Computed values

When a Ga atom (bonded to 4 O; to 5 O without the defect; 2.14 Å from the defect) at an O vacancy holding one H (charge -1; as H on metal; the missing O was bonded to 1 In, 1 Ga and 1 Zn; nearest metals In at 1.8 Å, Zn at 1.9 Å, Ga at 2.1 Å, In at 2.7 Å and In at 3.5 Å) in InGaZnO₄ in the amorphous state is calculated with r²SCAN (remark: such values missed their lab check; a learned potential made the glass; it may ionize in a larger cell; metals trap two of the electrons, and in HSE06 such forms are almost never as stable as charge +1), the C_Q(⁷¹Ga) is 29.4 MHz and the quadrupolar asymmetry parameter ηQ is 0.84.

We ran ωB97M-V/SMD//B3LYP-D4 on the attack of aqueous F⁻, accompanied by NH₄⁺, that breaks the Si–Si bond of the Si cluster model SiH₂(SiH₃)-SiH₃ (extra explicit H2O: 3, etchant: 1 mol/L, preassociated, mechanism: associative) (remark: this method missed its lab check) and found that its gas-phase electronic contribution to ΔG‡ at 25 °C is 58.7 kJ mol⁻¹, its solvation contribution to the Gibbs free energy of activation (implicit solvent, 25 °C) is 3.9 kJ mol⁻¹, its zero-point vibrational energy (ZPVE) contribution to the Gibbs energy of activation at 25 °C is -7.3 kJ mol⁻¹, its thermal enthalpy component of the free energy barrier at 25 °C is -0.6 kJ mol⁻¹ and its entropic contribution (−TΔS‡) to the Gibbs free energy of activation at 25 °C is 53.4 kJ mol⁻¹.

We ran HSE06+D3(BJ)//r²SCAN+rVV10 on silver cluster (n = 4) on a monolayer WSe₂ support (minimum-energy configuration found, non-reacted with the surface) (remark: the same calculation in r2SCAN+rVV10 missed its lab check) and found that its Eb = [n E_adatom/slab − E_cluster/slab − (n − 1) E_slab]/n is 0.84 eV, its mean adsorption energy per atom relative to free atoms (positive = exothermic) is 1.60 eV and its splitting energy into 2-atom + 2-atom adsorbed clusters is 1.13 eV.

When a Ga atom (bonded to 4 O; 3.45 Å from the defect) at an O vacancy (charge 0; the missing O was bonded to 1 In, 1 Ga and 1 Zn; nearest metals Ga at 1.5 Å, Zn at 1.6 Å, In at 2.1 Å, In at 3.2 Å and In at 3.4 Å) in amorphous In-Ga-Zn oxide (In:Ga:Zn = 4:2:3) is calculated with LAK on r²SCAN geometries (remark: such values missed their lab check; a learned potential made the glass; the sign means little, as η is near 1), the C_Q(⁷¹Ga) is -8.9 MHz.

We ran PBEsol on rescaled r²SCAN geometries on a free-standing 1.17 nm thick (001) film of MoSi₂ (molybdenum silicide) (space group I4/mmm) (9 atomic layers, Si termination top and bottom, bulk-truncated d12(Si–Mo) = 1.29 Å, ordered O adatoms (9.7 nm⁻²) on the top face only, 300 K, I ∥ [110]) (remark: not checked against measurements; partly reconstructed from the ideal cut) and found that its ballistic conductance divided by width (Gb/W) is 3.46 G₀/nm, its ballistic conductance per unit cross-sectional area is 0.229 ×10¹⁵ S/m², its bulk-normalized ballistic conductance per area is 1.89, its relative conductivity σ/σ_bulk (constant-τ approximation, same τ for both) is 1.33 and its ballistic conductance relative to the clean film along the same crystal direction is 0.883.

We ran ωB97M-V//ωB97X-D3(BJ) on gaseous CF3CFCFCF2 (remark: not checked against measurements) and found that its adiabatic EA is 2.08 eV.

When RbAu3Ga2 (space group Pnma) (r2SCAN structure, axes b < c < a) is calculated with r²SCAN with spin–orbit coupling + Boltzmann transport with a constant mean free path (remark: the same calculation in r2SCAN missed its lab check; so anisotropic that a polycrystal's value can lie far from the mean), the normal Hall coefficient at 295 K (low field along a, negative for n-type conduction) is -8.39 ×10⁻¹⁰ m³/C, the ordinary Hall effect (OHE) coefficient in a weak b-axis magnetic field at 295 K (negative for electrons) is 26.4 ×10⁻¹⁰ m³/C, the low-field ordinary Hall coeff. (295 K, B ∥ c, n-type negative) is 2.37 ×10⁻¹⁰ m³/C and the 295 K ordinary Hall coeff. (low field, avg. over directions, − for electrons, + for holes) is 6.79 ×10⁻¹⁰ m³/C.

When wurtzite GaN with Mg on 16.7% of the cation sites and Zr on 16.7% of the cation sites ((0001) film at +2% biaxial strain, one quasi-random Ga32Mg8Zr8N48 cell) is calculated with r²SCAN+rVV10, the mean Z*⊥(Ga), perpendicular to c is 2.73 e, the average Born effective charge of Ga along the c axis is 2.82 e, the mean Z*⊥(Mg), perpendicular to c is 1.88 e, the average Born effective charge of Mg along the c axis is 2.07 e, the mean Z*⊥(Zr), perpendicular to c is 3.82 e and the average Born effective charge of Zr along the c axis is 4.43 e.

When CrB-type HfNi (after r2SCAN structural relaxation, unit cell with a < c < b) is calculated with LAK, the average Fermi velocity is 4.27 ×10⁵ m/s.

When CH₃ adsorbate on the (101) surface of α-cristobalite SiO₂ with a single silanol coverage of 4.9 per nm² (non-dissociative adsorption, θ = 0.61 nm⁻²) is calculated with r²SCAN+rVV10, the adsorbate net charge from Bader analysis is 0.03 e, the adsorption-induced change in vacuum level, ΔE_vac is -0.15 eV and the size of the Hirshfeld-partitioned spin moment on the adsorbed species is 0.91 Bohr magnetons.

When Pd on Hf's site in monoclinic HfO2 (space group P21/c) (net spin 0 μB at charge 0 and 1 μB at charge -1) is calculated with HISS (remark: such values missed their lab check), the PL FWHM (0 K, electron capture, initial charge 0) is 0.64 eV.

When a surface Al atom (bonded to 6 Ni and 2 Al, and to Ga of the adsorbate; 0.2 Å above the adsorbate-free surface's top heavy atom) beside intact adsorbed GaEt3 on bare NiAl(110) (coverage 1.08 per nm²) is calculated with r²SCAN+rVV10 (remark: at best metastable, as a reacted form is lower), the shortest Al–Ni bond is 2.51 Å, the largest bonded Al–Ni distance is 2.66 Å, the smallest bonded Al–Al distance is 2.85 Å, the maximum Al–Al bond length is 2.90 Å and the interatomic distance of the Al-Ga bond (substrate to adsorbate) is 2.72 Å.

When AlBr3 (space group P21/c) is calculated with rev-vdW-DF2, the top of the phonon spectrum, neglecting LO/TO splitting is 476 1/cm, the zero-point energy is 0.028 eV/atom and the molar vibrational entropy at 298 K (per mole of formula units) is 179.5 J/(mol K).

We ran r²SCAN ΔSCF on HSE06 geometries on an added Hf atom (bonded to 6 O at 1.97 to 2.82 Å; 1.7 Å into the amorphous InGa3Zn2O8 from the interface) at Hf on Ga's site with added H (charge +2; 2.5 Å into the amorphous InGa3Zn2O8 from the interface) in a stack of a-Al₂O₃ on a-InGa₃Zn₂O₈ (remark: atoms' shifts narrowly missed their lab check; one small model of the interface; includes a wider rearrangement of the stack) and found that its Hf 4f core-level shift vs. HfF₄ gas (solid BE from the a-InGa₃Zn₂O₈ VBM, gas BE from the vacuum level) is -10.04 eV.

When a S substitutional on P (S_P) in cubic AlP (μi = μi(pure element) for every species) is calculated with HSE (remark: not checked against measurements), the defect formation energy at mid-gap is -0.70 eV, the most stable charge state with the Fermi level at midgap is 1 e and the E_f(q = +1, EF = E_VBM) is -1.84 eV.

When the gas-phase oxidative addition MoCp2 + H2O → MoHCp2(OH) is calculated with PW6B95-D3(BJ)//ωB97X-D3(BJ) (remark: the same calculation in ωB97M-V missed its lab check on activation energies), the activation enthalpy at 298 K relative to the separated reactants on the singlet surface is 44.1 kJ mol⁻¹.